First-principles data

When garnet-type Li3Eu3Te2O12 is calculated with DFT (r2SCAN), the bulk elastic modulus is 124 GPa.
We ran DFT (r2SCAN) on D019 trititanium aluminide and found that its density ρ is 4.28 g/cc, its energy relative to the most stable decomposition products is -41 meV atom⁻¹, its cohesive energy of the solid is 4.71 eV/atom and its DOS at the Fermi level is 0.53 per eV per atom. Experiment gives Ti3Al (P63/mmc) a density of 4.2 g/cm³.